HSE06 hybrid DFT run on Sc3InS6 [R3] finished: calculated band gap = 2.4 eV
GW (G0W0@HSE06) run on In2GeTe [I-42d], start: HSE06 finished: calculated band gap = 0.6 eV
r2SCAN meta-GGA run on Mn10Ge3Si3 [P-62m] finished: calculated band gap = 0.0 eV
evGW0 run on Al2GeTe [I-42d] finished: calculated band gap = 1.9 eV
r2SCAN meta-GGA run on Ti3Bi2 [P4/nmm] finished: calculated band gap = 0.0 eV
HSE06 hybrid DFT run on SrAg2GeS4 [I222] finished: calculated band gap = 1.4 eV; vs experiment: SrAg2GeS4 (tetragonal): band gap = 1.73 eV
HSE06 hybrid DFT run on CaZn4Se5 [P3m1] finished: calculated band gap = 2.2 eV
HSE06 hybrid DFT run on BaDyCuTe3 [Cmcm] (remark: 4f levels left out) finished: calculated band gap = 1.2 eV